First-principles data

crystal	case	functional	result
γ-TiAl(110) slab with one Rh-for-Al substitution 2.7 Å from its Al-terminated surface	indexed on the four-atom unit cell	rev-vdW-DF2	Δz of Rh from the topmost clean-surface atoms (positive outward) -2.80 Å; deviation of the rhodium atom from the regular lattice position 0.06 Å; minimum Rh–Al interatomic distance 2.70 Å; minimum Rh–Ti interatomic distance 2.80 Å; Bader charge of the rhodium atom -2.21 e; max. host atom displacement 0.08 Å
substitutional Rh at the Zr site 4.3 Å below the Si-terminated ZrSi2(021) surface	unit-cell axes c < a < b	rev-vdW-DF2	Δz of Rh from the topmost clean-surface atoms (positive outward) -4.56 Å; deviation of the rhodium atom from the regular lattice position 0.57 Å; minimum Rh–Si interatomic distance 2.45 Å; Bader charge of the rhodium atom -0.78 e; max. host atom displacement 0.23 Å
Rh_Si in IrSi(011) (Si-terminated, top-plane site)	lattice parameters b < a < c	rev-vdW-DF2	Δz of Rh from the topmost clean-surface atoms (positive outward) 0.34 Å; deviation of the rhodium atom from the regular lattice position 0.45 Å; minimum Rh–Si interatomic distance 2.47 Å; minimum Rh–Ir interatomic distance 2.55 Å; Bader charge of the rhodium atom -0.10 e; max. host atom displacement 0.25 Å
Rh in place of one W atom 2.2 Å below the W(110) surface	-	rev-vdW-DF2	Δz of Rh from the topmost clean-surface atoms (positive outward) -2.26 Å; deviation of the rhodium atom from the regular lattice position 0.10 Å; minimum Rh–W interatomic distance 2.71 Å; Bader charge of the rhodium atom -0.74 e; max. host atom displacement 0.07 Å